- transition state for conversion of MoOClI3 and HI into MoOI4 and HCl by homogeneous vapor-phase protonolysis, singlet-state reaction: ωB97X-D3(BJ) distance between the Mo and Cl atoms of the bond being broken 2.55 Å, Mayer bond order for the Mo-Cl bond being cleaved 0.73, distance between the H and I atoms of the bond being broken 1.70 Å, Mayer bond order for the H-I bond being cleaved 0.73, Mo···I separation in the nascent bond 2.99 Å, Mayer bond order (MBO) of the Mo–I bond being formed 0.58
- product-side complex on the gas-phase ligand-exchange pathway from MoOCl3 + Zn(C2H5)2 to MoO(C2H5)Cl2 + Zn(C2H5)Cl, doublet state: ωB97X-D3(BJ) r(Mo–Cl) of the scissile bond 2.48 Å, molybdenum-chlorine bond order from Mayer analysis for the bond that the reaction breaks 0.58, r(Zn–C) of the scissile bond 4.90 Å, zinc-carbon bond order from Mayer analysis for the bond that the reaction breaks 0.00, Mo–C distance (bond formed in the reaction) 2.11 Å, Mayer bond order (MBO) of the Mo–C bond created during the reaction 1.04
- complex formed between MoO2Cl2 and GeH3 prior to the gas-phase abstraction yielding MoO2Cl and GeH3Cl, doublet state: ωB97X-D3(BJ) r(Mo–Cl) of the scissile bond 2.31 Å, molybdenum-chlorine bond order from Mayer analysis for the bond that the reaction breaks 0.94, Ge–Cl distance (bond formed in the reaction) 3.00 Å, Mayer bond order (MBO) of the Ge–Cl bond created during the reaction 0.09
- reactant complex of the gas-phase ligand exchange Mo((CH3)3CN)2Cl2 + AlH3 → MoH((CH3)3CN)2Cl + AlH2Cl, singlet state: ωB97X-D3(BJ) r(Mo–Cl) of the scissile bond 2.29 Å, molybdenum-chlorine bond order from Mayer analysis for the bond that the reaction breaks 1.03, r(Al–H) of the scissile bond 1.67 Å, aluminum-hydrogen bond order from Mayer analysis for the bond that the reaction breaks 0.56, Mo–H distance (bond formed in the reaction) 2.04 Å, Mayer bond order (MBO) of the Mo–H bond created during the reaction 0.34